r²SCAN on r²SCAN+rVV10 geometries run on bare (0001)-oriented ruthenium surface, surface Ru atom (bonded to H and 9 Ru; level with the adsorbate-free surface's top heavy atom; one of 4 alike) beside intact adsorbed Hf(NEt2)4, 0.63 nm⁻² coverage finished: Ru Bader charge (ground state) = -0.02 e, net Bader charge of the core-ionized ruthenium atom, core-hole charge included = -0.29 e
r²SCAN+rVV10 run on GaF₃(011̄2) with a single extra GaF₃ formula unit, reaction Ga* + TMEDA(g) → Ga(TMEDA)* (TMEDA = tetramethylethylenediamine) at the added Ga atom (originally bonded to 6 F), lateral cell area of 2.01 nm² (remark: not checked against measurements) finished: reaction energy of the ligand's uptake = -3.19 eV
rev-vdW-DF2 run on Rh(MeCp)(chd) adsorbed on Rh(111) precovered with 10.2 H per nm², 1.57 nm² cell, chd: 1,3-cyclohexadiene finished: minimum adsorbate–surface C–Rh distance = 2.28 Å, maximum Rh–C bond distance in the adsorbate = 2.37 Å, d_max(C-C) within the adsorbate = 1.54 Å
optB88-vdW//rev-vdW-DF2 run on SiCl₂(ads) → SiCl(ads) + Cl(ads) on Si-terminated Mo₃Si(110) at an Cl precoverage of 4.4 nm⁻², simulation cell of 1.35 nm² in the surface plane (remark: the same calculation in rev-vdW-DF2 missed its lab check on clean surfaces' barriers; any barrier to entering the layer is left out) finished: ETS relative to the gas-phase reactant = -2.02 eV
harmonic transition-state theory on optB88-vdW//rev-vdW-DF2 run on the reaction Zr(C2H5)I3* → Zr(C2H4)I3* + H* on Al-terminated D023-ZrAl3(110) (remark: the same calculation in rev-vdW-DF2 missed its lab check on barriers; the barrier may be too low, as DFT didn't follow the whole path) finished: log10 k_fwd (s⁻¹) at 200 °C = 6.7, log10 k_fwd (s⁻¹) at 300 °C = 7.8, log10 k_fwd (s⁻¹) at 400 °C = 8.7, log10 of the reverse rate constant in s⁻¹ at 300 °C, per site at unit coverages = 6.7
PBEsol ΔSCF on r²SCAN+rVV10 geometries run on Ge(100)-(2×1), with one SH and one H on each dimer, and every SH on the same side of the row, Cl atom (in ClMoO2; bonded to Mo) of the adsorbed product of the step S-H* + MoO2Cl2 → S-MoO2Cl* + HCl, coverage 0.78 per nm² (remark: its lab check passed, but had no case like this; the product may have lower forms; less sure, as electrons probably drifted into a level that the hole pulls down) finished: Cl 2p3/2 core-level binding energy (CLBE, from the surface's pre-adsorption vacuum level, aligned to one measured peak) = 204.14 eV
r²SCAN-D4/SMD//B3LYP-D4 run on Ti(OH)₃–OTi(OH)₃ + H₃O⁺(aq) (Ti–O acid hydrolysis, TiO₂ cluster model), reactants plus 2 explicit H2O, etchant conc. 1 M, hydrolysis route (remark: this method missed its lab check; the change with temperature is unreliable; the metal has fewer neighbors than in many solids, so may react far more easily than its film; the metal may hold too few waters; ωB97M-V's barriers on metals are below measured ones; forms with a further bridge, which can be much lower, were left out) finished: lg(k/s⁻¹) per bond from Eyring theory at 80 °C and c(etchant) = 1 mol/L = 7.6, lg(k/s⁻¹) per bond from Eyring theory at 160 °C and c(etchant) = 1 mol/L = 8.6
r²SCAN+rVV10//rev-vdW-DF2 run on AlI3 adsorbed on Al-terminated γ-TiAl(110) precovered with 17.5 Al per nm², simulation cell of 1.37 nm² in the surface plane (remark: the same calculation in rev-vdW-DF2 missed its lab check on clean surfaces; the slab's lower magnetic state isn't used) finished: surface binding energy of the adsorbate, Eb (negative if bound) = -1.83 eV
HSE06 on r²SCAN geometries run on gallium zinc oxide (amorphous, 1 Ga per 1 Zn), O atom (bonded to 2 Ga and 1 Zn; 3.00 Å from the defect) at interstitial H (charge +1; as a hydroxyl; nearest metals Ga at 2.4 Å, Ga at 2.4 Å, Zn at 2.5 Å, Zn at 2.6 Å and Zn at 2.9 Å) (remark: such values missed their lab check; a learned potential made the glass) finished: ¹⁷O NMR quadrupolar coupling parameter C_Q = -5.71 MHz
RPBE//rev-vdW-DF2 run on SiH₃Cl* dissociation to SiH₃* and Cl* on the Ni/Si-terminated NiSi(111) surface at a preadsorbed CO coverage of 8.6 nm⁻², simulation cell of 1.16 nm² in the surface plane (remark: the surface itself rearranges; the layer rearranges into a higher form than its reference, and a lower one may exist; the barrier may be too high, as the path starts above the reactants' lowest state) finished: activation energy of the reverse reaction from the separately adsorbed products = 2.53 eV
DFT (r2SCAN) run on Al₃Ti (I4/mmm), freestanding [110]-oriented nanowire, 0.86 nm in diameter,, D0₂₂ structure, 20 atoms per repeat, Al₁₅Ti₅ (remark: not checked against measurements; magnetic here, unlike the bulk, perhaps spuriously) finished: per-atom excess energy E_exc vs. bulk (0 K) = 0.833 eV per atom, surface excess energy based on nominal area at 0 K = 1.83 J/m²
LAK on r²SCAN geometries run on amorphous Ga-Zn oxide (Ga:Zn = 2:1), Ga atom (neighbours O at 1.80, 1.82, 1.86 and 1.88 Å; nearest metal Zn at 2.72 Å; 4.77 Å from the defect) at an O vacancy holding one H (charge 0; as H on metal; the missing O was bonded to 2 Ga and 2 Zn; nearest metals Ga at 1.8 Å, Ga at 2.0 Å, Zn at 2.1 Å, Zn at 2.7 Å and Zn at 2.8 Å) (remark: a learned potential made the glass; this form is never the stable one in HSE06) finished: Ns↑ − Ns↓ in the atom's PAW sphere = 0.003 electrons, α minus β p-electron population in the atom's PAW sphere = 0.002 electrons, on-site d spin population (PAW sphere) = 0.001 electrons
hybrid DFT (HSE06) run on orthorhombic YF₃ (Pnma), P interstitial (remark: a lower state may be missing; a further charge may be stable; this method missed its lab check) finished: most positive stable charge = 5 e
DFT (r2SCAN) run on indium zinc oxide (amorphous, 2 In per 1 Zn), In atom (bonded to 6 O; 3.86 Å from the defect) at interstitial H (charge -1; as a hydroxyl; nearest metals Zn at 2.5 Å, Zn at 2.6 Å, In at 2.7 Å, In at 2.8 Å and In at 2.9 Å) (remark: not checked against measurements; a learned potential made the glass; metals trap two of the electrons, and in HSE06 such forms are almost never as stable as charge +1; includes a lasting rearrangement of the glass; without the cell's charged background, about 0.2 eV higher per unit of positive charge; with the core hole its sign may differ) finished: initial-state chemical shift of the In 1s binding energy from its mean in the defect-free film = -0.23 eV, initial-state In 1s core-level shift (CLS) from the same atom's binding energy in the pristine structure = 0.01 eV
DFT (r2SCAN) run on one additional H atom incorporated in an amorphous Ru₇₀Ta₃₀ matrix, in one cell, at the most stable site, with nearby atoms Ru 1.79, Ru 1.88, Ta 2.11, Ta 2.24 Å away, without zero-point energy (remark: this method missed its lab check on diffusion barriers; a learned potential made the glass) finished: solution energy per atom at the most stable site relative to H₂ gas = -0.11 eV
RPBE//rev-vdW-DF2 run on Al(CH3)2 adsorbed on Al-terminated RuAl(100) precovered with 1.9 chd per nm², 1.61 nm² cell, chd: 1,3-cyclohexadiene (remark: the same calculation in rev-vdW-DF2 missed its lab check on clean surfaces; the program warned about an electronic state) finished: formation energy referenced to solid Al and gas-phase CH₄ and H₂ = 1.61 eV
HSE06 ΔSCF on r²SCAN+rVV10 geometries run on bare monoclinic ZrO2(-111), C atom (bonded to H, 2 C and Mg; one of 3 alike) of intact adsorbed MgCp2, coverage 0.75 per nm² (remark: its lab check passed, but had no case like this; partly dissociated, with a bond stretched by over 18%) finished: C 1s core-level binding energy (CLBE, from the surface's pre-adsorption vacuum level, aligned to one measured peak) = 289.21 eV
HISS run on ordered Hf₀.₅Zr₀.₅O₂ (Pc), oxygen–zirconium divacancy, O site, CN = 1 Hf + 2 Zr, ⟨d⟩ = 2.11 Å, M = 0 μB (q = -2) and 1 μB (q = -3) (remark: such values missed their lab check) finished: energy released on relaxing charge state -2 from the equilibrium geometry of charge state -3 to its own = 1.30 eV, Huang–Rhys factor on the q = -2 potential energy surface, starting from the q = -3 structure = 38, ħω_eff, charge state q = -2, along the -2/-3 configuration coordinate = 29 meV, energy released on relaxing charge state -3 from the equilibrium geometry of charge state -2 to its own = 1.17 eV, Huang–Rhys factor on the q = -3 potential energy surface, starting from the q = -2 structure = 34, ħω_eff, charge state q = -3, along the -2/-3 configuration coordinate = 29 meV
RPBE//rev-vdW-DF2 run on reaction Co(tmeda)Cl2(g) + 2 Zn(C2H5)2(g) → Co(s) + 2 Zn(C2H5)Cl(g) + CH3N(CH3)CHCHN(CH3)CH3(g) + C2H4(g) + C2H6(g) + H2(g), tmeda: tetramethylethylenediamine (remark: this method missed its lab check, putting depositions too far uphill) finished: electronic reaction energy ΔEr = -0.62 eV, free energy change of the reaction at 200 °C, 1 bar of each gas = -2.97 eV, free energy change of the reaction at 300 °C, 1 bar of each gas = -3.39 eV, free energy change of the reaction at 400 °C, 1 bar of each gas = -3.80 eV
harmonic transition-state theory on r²SCAN+rVV10//rev-vdW-DF2 run on reaction Ni(iPr-dad)* → Ni(CH3CH(CH2)NCHCHNCH(CH3)CH3)* + H* on Al-terminated NiAl(100), iPr-dad: 1,4-diisopropyl-1,4-diazabutadiene (remark: the same calculation in rev-vdW-DF2 missed its lab check on barriers) finished: log10 k_fwd (s⁻¹) at 200 °C = 1.2, log10 k_fwd (s⁻¹) at 300 °C = 3.2, log10 k_fwd (s⁻¹) at 400 °C = 4.6, log10 of the reverse rate constant in s⁻¹ at 300 °C, per site at unit coverages = -4.7
rev-vdW-DF2 run on amorphous SiO₂ with a surface OH density of 4.1 nm⁻², band of the Si-O stretch of OH bonded to Si (mixed with the motion of the slab's own bonds; bend of OH bonded to Si; 5 modes per cell) at the reacting site before the step O-H* + HfCl4 → O-HfCl3* + HCl, lateral cell size 1.5 nm² (remark: such values missed their lab check in r2SCAN+rVV10; one small patch, and a learned potential made the glass) finished: intensity-weighted centroid of the harmonic frequencies = 942 cm^-1
DFT (PBEsol) run on layer-ordered lanthanum-substituted HfO₂ in the polar oIII phase (Pca2_1, 12.5 cat.% dopant filling consecutive cation planes in turn normal to a, compensated by V_O on 3.12% of the O sublattice), no applied stress or strain, modeled with a Hf₂₈La₄O₆₂ cell (remark: not checked against measurements) finished: bulk modulus (Voigt–Reuss–Hill average) = 201 GPa, shear modulus (Voigt–Reuss–Hill average) = 89 GPa
DFT (r2SCAN) run on added rhodium atom in amorphous SiO₂ of normal density made by bond switching, q = -1, average of the lowest-energy sites of the cells (remark: this method missed its lab check; the glass is a bond-switching model) finished: shortest interatomic distance from Rh = 1.98 Å
HSE06 on r²SCAN geometries run on indium zinc oxide (amorphous, 1 In per 5 Zn), O atom (bonded to 1 In and 3 Zn at 1.93 to 2.26 Å), no defects, quench #4 (remark: such values missed their lab check; a learned potential made the glass) finished: ¹⁷O NMR quadrupolar coupling parameter C_Q = -1.31 MHz